When the PdNi5(10-10) surface in P-3m1 (4.4 Å thick film) is calculated with vdW-DF2, the net magnetic moment is 0.66 μB/atom.
When Ca2Pd3AuGa4 in C222 is calculated with OFR2, the density of states within about 0.4 eV of the Fermi level is 0.497 states/eV per atom.
When the (111) surface of K2VBr6 in Fm-3m (11.7 Å film) is calculated with PBEsol+DMFT, the largest lasting moment of a d shell in the paramagnet is 1.113 μB and the largest instantaneous moment of a d shell is 1.746 μB.
We ran DFT-PBEsol on the (101) surface of Mn2B in I4/mcm (6.3 Å film) (remark: doubtful) and found that its mean distance to the nearest neighbour is 2.052 Å, its distance between the film's outermost nuclei is 5.021 Å and its shortest distance between two atoms is 1.947 Å.
We ran DFT-r2SCAN on Fe2Co2PtNi in P-3m1 and found that its formation energy is -0.17 eV/atom.
When Ti11PbAu4 in Cc (pair in the middle configuration) is calculated with DFT-r2SCAN (remark: doubtful), the interaction energy of the pair (negative for attraction) is -0.012 eV.
We ran r2SCAN+SOC on the (110) surface of La5AgIn4 in P4/mmm (10.4 Å film) and found that its work function is 2.85 eV.
When Si-site As (site 1 of 2) in PdSi3P4 in I-42m (site fraction 1/12) is calculated with SCAN, the substitution energy is 1.93 eV.
We ran DFT-r2SCAN on the Ba2IrO3(0 0 1) surface in Immm (13.3 Å thick film) and found that its surface energy is 0.54 J/m2.
When a freestanding sheet of DySBr in Pmmn (1 monolayer) is calculated with rVV10, the cleavage energy is 0.28 J/m2.
We ran HSEsol on the (100) surface of Hf4VGa3 in I4/mcm (10.4 Å film) (remark: doubtful: it includes the strain energy of another functional's geometry) and found that its surface energy is 2.16 J/m2.
When a neutral missing Nb atom in TiSi2NbC4 in P3m1 (32-atom supercell) is calculated with r2SCAN+rVV10, the density of states within about 0.4 eV of the Fermi level is 0.181 states/eV per atom.
We ran DFT-PBEsol on VMnRuCo in F-43m and found that its net magnetic moment is 1.17 μB/atom.
When a neutral missing Si atom (5-fold site) in ordered CaPt2Sn0.5Si1.5 in P-4m2 (30-atom supercell) is calculated with DFT-r2SCAN, the density of states within about 0.4 eV of the Fermi level is 0.393 states/eV per atom.
We ran GAM on the ordered LaNiAs0.5P0.5(11-20) surface in P-6m2 (4.1 Å thick film) (remark: doubtful: it includes the strain energy of another functional's geometry) and found that its surface energy is 0.88 J/m2.
We ran DFT-r2SCAN on the ordered Ba0.5Sr0.5PdP(11-20) surface in P-3m1 (4.1 Å thick film) and found that its density of states within about 0.2 eV of the Fermi level is 0.375 states/eV per atom.